{"compound": "IrPt", "space_group": "R3̄m", "method": "PBEsol", "volume [A^3/atom]": 15}
{"compound": "YCo₂Zn", "space_group": "R3m", "method": "PBEsol", "volume [A^3/atom]": 16}
{"compound": "HfWMo₂Te₈", "space_group": "C2", "method": "r2SCAN+rVV10", "volume [A^3/atom]": 27}
{"compound": "Zr₂TiCo₆Sn₃", "space_group": "Immm", "method": "PBEsol", "volume [A^3/atom]": 14}